Task: estimate the harmonic transition-state theory on r2SCAN+rVV10//rev-vdW-DF2 result for the reaction NiCp(NO)* → Ni(Cp)* + NO* on Ni-terminated δ-Ni2Si(100) (axes b < a < c) precovered with 13.4 Si per nm² (cell cross-section 1.05 nm^2) (remark: the same calculation in rev-vdW-DF2 missed its lab check on clean surfaces' barriers; may be too fast, as any rise to the separated fragments isn't counted).
Answer: log10 of the reaction probability per collision from the gas (300 °C) 0.0